First-principles data

## RuRh2 (space group Immm, no. 71)
HSE12s results
density of states within about 0.2 eV of the Fermi level: 0.693 states/eV per atom
mean Fermi velocity: 6.245 10⁵ m/s

## MoCu3Zn2 (space group P4/mmm)
PBEsol results
density of states within about 0.2 eV of the Fermi level: 0.450 states/eV per atom
shear modulus (Hill average): 54.23 GPa
Young's modulus (Hill average): 146.5 GPa
elastic constant C11: 231.1 GPa
elastic constant C12: 131.6 GPa
elastic constant C13: 139.1 GPa

## La2Y2Ge2O (space group I4/mmm, no. 139)
r2SCAN results
remark: doubtful: the average over energy may be far from the value at the Fermi level itself, and can even change the other way
density of states within about 0.2 eV of the Fermi level: 0.961 states/eV per atom

## TaCu2 (space group I4/mmm, no. 139)
HSE06 results
density of states within about 0.2 eV of the Fermi level: 0.701 states/eV per atom
mean Fermi velocity: 5.836 10⁵ m/s

## SrPdAu4 (space group F-43m, no. 216)
LDA results
density of states within about 0.2 eV of the Fermi level: 0.209 states/eV per atom

## Co3Ag2Cu3 (space group P3m1, no. 156)
r2SCAN+rVV10 results
density of states within about 0.2 eV of the Fermi level: 0.483 states/eV per atom
spin polarisation near the Fermi level: -41.92 %
largest spin moment on one atom: 2.000 μB

## Mo7Al (space group Cmmm)
HSE06 results
density of states within about 0.2 eV of the Fermi level: 0.582 states/eV per atom

## LaCu2Si3 (space group P6/mmm)
HSEsol results
density of states within about 0.2 eV of the Fermi level: 0.235 states/eV per atom
shear modulus (Hill average): 53.65 GPa
Young's modulus (Hill average): 139.6 GPa
elastic constant C11: 180.9 GPa
elastic constant C12: 87.81 GPa
elastic constant C13: 69.26 GPa

## Ta3Cu (space group P4/mmm, no. 123)
HSE06 results
density of states within about 0.2 eV of the Fermi level: 0.661 states/eV per atom
mean Fermi velocity: 4.487 10⁵ m/s
shear modulus (Hill average): 61.76 GPa
Young's modulus (Hill average): 167.2 GPa
elastic constant C11: 259.8 GPa
elastic constant C12: 184.8 GPa

## V2Ru3Zn (space group P4/mmm), -2.4% uniaxial strain along [001]
HSE06 results
remark: doubtful: the k-mesh, or the interpolation on it, may be too coarse
density of states within about 0.2 eV of the Fermi level: 0.332 states/eV per atom

## InBi (space group P4/nmm, no. 129), under biaxial strain of +2.4% in the (001) plane, other dimensions fixed
HSE06 results
remark: doubtful
density of states within about 0.2 eV of the Fermi level: 0.234 states/eV per atom

## La4Cu3Ge (space group Pmm2), +2.4% biaxial strain in the (001) plane, other dimensions held
HISS results
density of states within about 0.2 eV of the Fermi level: 0.895 states/eV per atom